Calculated properties

H-passivated Si(110) surface, one H on each outermost Si atom, against amorphous SiO$_{2}$ with an OH density of 4.1 per nm², initial uptake of tricarbonyl(trimethylenemethane)ruthenium with no inhibitor, precursor at 10 Pa; transition-state theory on HSE06-D3(BJ)//r²SCAN+rVV10 (no better than guessing on published processes) (remark: r2SCAN+rVV10 missed its lab check on sticking probabilities; first steps on ideal surfaces, not a film's selectivity; one patch of a glass that a learned potential made; the limits are for a further step that takes 1 s or no time; the reference surface relaxed to a lower form; the slab has a lower form; this approach missed its lab check on selectivity); lower-bound estimate of lg[R(H-terminated Si(110))/R(SiO$_{2}$)], T = 250 °C -10.6; lower-bound estimate of lg[R(H-terminated Si(110))/R(SiO$_{2}$)], T = 350 °C -8.6; upper limit of log10 of the uptake rate on H-terminated Si(110) over that on SiO$_{2}$ at 250 °C -6.5; upper limit of log10 of the uptake rate on H-terminated Si(110) over that on SiO$_{2}$ at 350 °C -3.1